DFT (PBEsol) predicts that the (110) surface of Hf5Mn4Ru (P4/mmm) (8.9 Å film) has a calculated band gap Eg of 0.00 eV.

DFT (r2SCAN) gives the (100) surface of UAsTe (P4/nmm) (6.1 Å film) (remark: doubtful: the cell isn't fully relaxed) a calculated band gap Eg of 0.00 eV. Experiment gives bulk UAsTe (UGeTe type, I4/mmm) a band gap of 0 eV (metallic, no gap).

hybrid DFT (HSE06) predicts that the In2Ti3 (10-11) surface (R-3m) (7.8 Å thick film) has a calculated band gap Eg of 0.00 eV.

hybrid DFT (HSE06) gives NbSeTe5Ti2 (Cm) a calculated band gap Eg of 0.00 eV.

WC gives the Mg2O3Zn (010) surface (Cmmm) (6.4 Å thick film) a calculated band gap Eg of 1.66 eV.

DFT (PBEsol) gives the Li2O3Si (110) surface (Cmc2_1) (4.7 Å thick film) a calculated band gap Eg of 3.92 eV.

DFT (r2SCAN) predicts that the Ag5Pd2 (001) surface (C2/c) (7.3 Å thick film) has a calculated band gap Eg of 0.00 eV.

HSEsol gives the BaS3V (010) surface (Cmc2_1) (11.4 Å thick film) a calculated band gap Eg of 0.00 eV.

hybrid DFT (HSE06) gives hexagonal O3Tb2 (remark: doubtful: the run may have ended in a false, metastable or unconverged electronic or spin state) a calculated band gap Eg of 0.00 eV. Measurements on O3Tb2 (Ia-3) find a band gap of 3.7 eV.

hybrid DFT (HSE06) gives the (010) surface of Rh2AsBi (P21/c) (9.8 Å film) a calculated band gap Eg of 0.00 eV.

optB88-vdW gives the (010) surface of HfTiSi (Pnma) (7.3 Å film) a calculated band gap Eg of 0.00 eV.

RS-DDH predicts that TaCl3Br (C2/m) has a calculated band gap Eg of 2.86 eV.

PBEsol+DMFT gives AgBaF6Ni (C2) a calculated band gap Eg of 0.00 eV.

hybrid DFT (HSE06) gives Pt3Ti2Zn (C2/m) a calculated band gap Eg of 0.00 eV.

DFT (r2SCAN) gives Ni4InAuZn2 (Cmmm) a calculated band gap Eg of 0.00 eV.

BLYP predicts that PTeY (P2_1/m) has a calculated band gap Eg of 0.00 eV.

hybrid DFT (HSE06) gives the (010) surface of SrPd2Al (Pmmn) (6.9 Å film) a calculated band gap Eg of 0.00 eV.

hybrid DFT (HSE06) gives the Bi2HgSn (110) surface (Fm-3m) (5.4 Å thick film) a calculated band gap Eg of 0.00 eV.

HISS gives the CsPSSe2 (110) surface (Immm) (22.7 Å thick film) a calculated band gap Eg of 2.89 eV.

hybrid DFT (HSE06) gives the Br3K2Tl (010) surface (Immm) (16.3 Å thick film) a calculated band gap Eg of 4.59 eV.

DFT (LDA) gives the AgHfZn (001) surface (P4/nmm) (10.7 Å thick film) a calculated band gap Eg of 0.00 eV.

BEEF-vdW predicts that Al4CuIr3 (P4/mmm) has a calculated band gap Eg of 0.00 eV.

vdW-DF2 gives In4GaAs2Sb3 (I-4m2) a calculated band gap Eg of 0.00 eV.

hybrid DFT (HSE06) predicts that AlBr8Cu2Ga (C2) has a calculated band gap Eg of 3.55 eV.

hybrid DFT (HSE06) predicts that the Cu4Y3Zn2 (010) surface (C2/m) (8.5 Å thick film) has a calculated band gap Eg of 0.00 eV.

DFT (r2SCAN) gives the (101) surface of Ba3Y2O6 (I4/mmm) (4.3 Å film) a calculated band gap Eg of 2.96 eV.

DFT (r2SCAN) predicts that a (100)-oriented film of CaCu4Mg2 (~13 Å thick, indexed on the ordered crystal's axes, outermost Cu replaced by Co) has a calculated band gap Eg of 0.00 eV.

HSEsol gives the AsGaIn2P2 (10-10) surface (P-3m1) (9.9 Å thick film) a calculated band gap Eg of 0.00 eV.

hybrid DFT (HSE06) gives a (10-11)-oriented film of B2Hf (≈15 Å thick, Hf → V substitution at the outermost Hf sites) a calculated band gap Eg of 0.00 eV.

HSEsol predicts that the Mg6SSe5 (010) surface (C2/m) (5.7 Å thick film) has a calculated band gap Eg of 0.97 eV.

HSE12s gives Na6OTe2 (P-3m1) a calculated band gap Eg of 2.26 eV.

HSE06+D3 gives Al2Br4I2Sn (P1) a calculated band gap Eg of 3.14 eV.